First-principles data

Calculations on double perovskite ScSr2SbO6 (space group P2_1/c) with HSE06 hybrid DFT yield a calculated electronic band gap of 5.71 eV. Calculations on BeCN2 (space group I-4m2) with r2SCAN meta-GGA yield a calculated electronic band gap of 4.13 eV. With DFT (PBEsol), we obtain for Tc3Ge (space group P42/mnm) a calculated electronic band gap of 0.00 eV. Calculations on Hf(CN2)2 (space group Pbcn) with HSE06 hybrid DFT yield a calculated electronic band gap of 4.12 eV. With HSE06 hybrid DFT, we obtain for Sn23CdO36 (space group P1) a calculated electronic band gap of 2.84 eV. With r2SCANh, we obtain for Bi2O3 (space group P21212) a calculated electronic band gap of 3.33 eV. As measured, Bi2O3 (α) has a band gap of 2.85 eV (indirect). Calculations on GaAlTe2 (space group Cm) with an optimally tuned hybrid with spin-orbit coupling yield a calculated electronic band gap of 2.19 eV. With HSE06 hybrid DFT, we obtain for Be3Zn24S26 (space group Cm) a calculated electronic band gap of 2.60 eV. Calculations on WNb11RhBi3O36 (space group P1) with r2SCAN meta-GGA yield a calculated electronic band gap of 1.55 eV. With DD-RSH-CAM with spin-orbit coupling, we obtain for SiPoO4 (space group I4_1/amd) a calculated electronic band gap of 5.04 eV. With HSE06 hybrid DFT, we obtain for Ti2Mg3O7 (space group P-1) a calculated electronic band gap of 4.80 eV. With SCAN, we obtain for HfO2 (space group R-3) a calculated electronic band gap of 4.85 eV. Measurements on HfO2 (monoclinic, P21/c) find a band gap of 5.7 eV. Calculations on Pd6PaNa (space group P4/mmm) with r2SCAN meta-GGA yield a calculated electronic band gap of 0.00 eV. With r2SCAN meta-GGA, we obtain for HgCd2ZnO4 (space group Pmn21) a calculated electronic band gap of 0.00 eV. With r2SCAN meta-GGA, we obtain for La12BiMg3Al5Se27 (space group P1) a calculated electronic band gap of 1.85 eV. Calculations on Rb2PdGeO4 (space group P-1) with HSE06 hybrid DFT yield a calculated electronic band gap of 3.19 eV.